| compound | symmetry | functional | reflectivity (450 nm) [%] | reflectivity (550 nm) [%] | reflectivity (633 nm) [%] | reflectivity (650 nm) [%] |
|---|---|---|---|---|---|---|
| SrCa5Zn4 | P4/mmm | DFT (r2SCAN) | 52 | 58 | 65 | 68 |
| hexagonal Co₂La | P6/mmm, hexagonal | DFT (r2SCAN) | 56 | 58 | 60 | 58 |